First-principles data

## BaSi4O9 [P-6c2]
r²SCAN+rVV10 results
incompressibility: 150 GPa

## orthorhombic calcium selenite [Pnma]
r²SCAN results
incompressibility: 68 GPa

## orthorhombic Sc5Zn2Sb [Cmcm]
r²SCAN results
mean atomic volume: 21.6 Å^3/atom

## LiAgGa2Te4 [I-4]
G₀W₀@r²SCAN (with r²SCAN's spin-orbit coupling added) results
calculated minimum direct band gap (G0W0+SOC): 1.92 eV
calculated difference between the direct and fundamental band gaps (G0W0+SOC): 0.00 eV

## Ruddlesden–Popper Dy2Ti2O5S2
r²SCAN+rVV10 results
ρ: 5.81 g/cm^3
formation energy with respect to competing phases: -29 meV per atom

## rhombohedral YAlCO [R-3m]
r²SCAN results
average electron effective mass: 0.42 m0

## monoclinic MgBe2Se3 [Cc]
r²SCAN+rVV10 results
BTE-calculated LTC along the a axis at 300 K using r2SCAN: 20.25 W m⁻¹ K⁻¹
lattice thermal conductivity along the b axis at 300 K (BTE, r2SCAN): 18.92 W m⁻¹ K⁻¹
c-axis lattice thermal conductivity at 300 K from the Boltzmann transport equation with r2SCAN: 19.62 W m⁻¹ K⁻¹
Λ50 at 300 K (phonon BTE, r2SCAN): 150.0 nm
isotopically pure average lattice thermal conductivity at 300 K (r2SCAN, BTE): 21.80 W m⁻¹ K⁻¹
relative weight of four-phonon processes in the scattering of heat-conducting phonons at 300 K (r2SCAN Boltzmann transport): 6.7 %

## hexagonal Nd3Mg3AgCd2 [P-62m]
r²SCAN results
ρ: 5.90 g/cm^3
formation energy with respect to competing phases: 3 meV per atom
DOS(EF): 0.99 per eV per atom

## tetragonal NpRh8 [I4/mmm]
Meep, on r²SCAN results
dense-line contrast of the mask: 92.3 %
two-pitch best-focus delta of the mask: 13.8 nm

## CuAu-type copper indium sulfide
r²SCAN results
modulus of rigidity: 27 GPa
modulus of elasticity: 73 GPa

## hexagonal NaSrAs [P-62m]
r²SCAN's bands fitted to HSE06's (with spin-orbit coupling) results
band-gap energy of the bands employed, from HSE06 with spin-orbit coupling (SOC): 1.56 eV

## orthorhombic Rh2TeO6 [Pnnm]
Boltzmann equation in r²SCAN+U results
coherence fraction κC/κL at 300 K (r2SCAN+U, BTE): 1.07 %
κ_lat anisotropy (most conductive over least conductive direction) at T = 300 K calculated with r2SCAN+U: 1.49
smallest principal value of the r2SCAN+U lattice thermal conductivity tensor at 300 K: 27.15 W m⁻¹ K⁻¹
r2SCAN+U average phonon linewidth-to-frequency ratio at 300 K: 0.7 %
average lattice thermal conductivity at 300 K from the Boltzmann transport equation with r2SCAN+U: 33.17 W m⁻¹ K⁻¹

## tetragonal cesium azide
r²SCANh results
calculated minimum vertical gap between the valence and conduction bands: 5.41 eV
ρ: 3.33 g/cm^3
formation energy with respect to competing phases: -10 meV per atom
expt.: density 3.5 g/cm³ (approximate)

## hexagonal TiNbB4 [P6/mmm]
r²SCAN results
calculated Eg: 0.00 eV

## orthorhombic TaRu2 (1 1 1) [Pnma]
r²SCAN results
E_surf: 2.96 J/m²

## cubic Pd2MnSn [Fm-3m]
r²SCAN results
ρ: 9.84 g/cm^3
formation energy with respect to competing phases: -5 meV per atom
cohesion energy: 4.20 eV/atom
DOS(EF): 0.38 per eV per atom

## orthorhombic ScRuB4 [Cmmm]
r²SCAN results
incompressibility: 244 GPa

## rhombohedral Ag6CrCl12 [R-3]
r²SCAN, with independent particles results
k_film(193 nm): 0.59
n (film, λ = 193 nm): 1.91

## BiPdSe [P213]
r²SCAN, intrinsic part, bands filled at 300 K results
intrinsic spin Hall conductivity calculated with r²SCAN: 478 ħ/e S/cm
r2SCAN spin Hall conductivity with spin polarization parallel to the spin current: 55 ħ/e S/cm

## orthorhombic Ta2Au [Fmmm]
r²SCAN results
E_form: -0.12 eV/atom

## rhombohedral Sc2N (10-17) [R-3m]
r²SCAN+rVV10 results
E_surf: 1.66 J/m²

## rhombohedral Ho2FeAl3 [R-3m]
r²SCAN+rVV10 results
remark: 4f moments left out
largest atom-resolved magnetic moment: 2.78 Bohr magnetons
spontaneous magnetization: 0.26 T
abs(P(EF)): 21 %
energy of the lowest non-ferromagnetic order relative to the ferromagnetic state: 17 meV per magnetic atom

## monoclinic Cu2ZnGeTe3S [Cm]
r²SCAN results
E_form: -0.28 eV/atom

## monoclinic GaAl2Te3 [C2/m]
r²SCAN+D4 results
vdW-corrected r2SCAN phonon thermal conductivity κph in the direction of best heat conduction at 300 K: 12.7 W m⁻¹ K⁻¹

## monoclinic NiMnO2F2 (2 2 -1) [P2/c]
r²SCAN+U results
E_surf: 1.05 J/m²

## Ta3Te2 [I4/mmm]
vdW-DF-cx results
mean atomic volume: 21.9 Å^3/atom

## orthorhombic ZrBi [Cmcm], gap: HSE06, wavelength: 365, period: 100, width: 30, height: 150
Meep, on r²SCAN results
WGP extinction ratio at 365 nm: 37.6 dB
wire-grid polarizer transmittance at 365 nm: 63 %

## rhombohedral Sc2GeI2 [R-3m], temperature: 900, bands: hse06, carriers: holes, doping: 19
strained cells' stresses (r²SCAN+rVV10) results
longitudinal elastic constant supplied to AMSET: 56 GPa

## monoclinic AgCd2AlSe2S2 [Cm]
perturbation theory (r²SCAN) results
clamped-ion permittivity ε∞ used for AMSET transport calculations: 6.0

## BaZrO3 [Imma], (001) surface
r²SCAN+rVV10 results
E_surf: 1.53 J/m²

## cubic Fe7Co (2 1 1) [Im-3m]
r²SCAN results
E_surf: 2.66 J/m²

## orthorhombic Sr3Rh2 [Cmmm]
r²SCAN results
mean atomic volume: 32.5 Å^3/atom